* HfTiN2S in I4mm, -0.5% biaxial strain in the (001) plane: LC-ωPBE+SOC calculated direct gap E_g,dir 6.518 eV, strain energy per atom 0.696 meV per atom, direction-averaged in-plane stress σ_ip (positive for tension) -1.247 GPa
* HgLiPtTa in No. 216: rSCAN volume 16.0 Å3/atom